Calculated properties

Q: What does r2SCAN ΔSCF give for a metal with a share of the trapped electrons at interstitial H (charge -1; with two electrons trapped on metals) in amorphous InGaZnO4 (cooled at 270 K/ps) (remark: not checked against measurements; a learned potential made the glass; some sites may ionize in a larger cell; some sites aren't minima in HSE06; some sites include a lasting rearrangement of the glass; most sites are probably less stable than at charge +1)?
A: The In 3d binding energy shift scatter (1σ, 35 sites where the selected atom is In) is 0.26 eV.

Task: estimate the r2SCAN+rVV10 result for TiCl4 adsorbed on a full inhibitor layer of acetylacetone (enol) (bound by Hacac → C5H7O2* + ½ H2; 2.5 per nm²) on bare Ru(0001) (1.57 nm² cell) (remark: not checked against measurements).
Answer: E$_{ads}$ of the molecule (negative = bound) -0.81 eV

Task: estimate the ωB97M-V//r2SCAN+rVV10 result for H2O adsorbed on fluorinated wurtzite ZnO(10-10), with 11.9 F per nm² (coverage 0.75 per nm², intact) (remark: not checked against measurements; the surface is metastable, as it has a lower form).
Answer: E$_{ads}$ (negative for stable adsorption) -0.75 eV

Q: What does r2SCAN ΔSCF on r2SCAN+rVV10 geometries give for a C atom (in C5H3F6O2; bonded to H, O and 2 C) of reacted hexafluoroacetylacetone (enol) (turned into C5H3F6O2 (with H from the slab, on Si)) on fully H-covered Si(111) (one terminal H per top Si) (adsorbate coverage of 0.87 per nm²) (remark: not checked against measurements; other products may be lower)?
A: The C 1s binding energy shift relative to C bonded to O and 2 C in gas-phase Hhfac (heavy-atom neighbors at 1.23, 1.43 and 1.54 Å) is -2.52 eV, the initial-state part of the C 1s shift (relative to C bonded to O and 2 C in gaseous Hhfac, 1.23, 1.43 and 1.54 Å from its heavy neighbours) is -1.05 eV and the final-state (screening) part of the C 1s shift (relative to C bonded to O and 2 C in gaseous Hhfac, 1.23, 1.43 and 1.54 Å from its heavy neighbours) is -1.47 eV.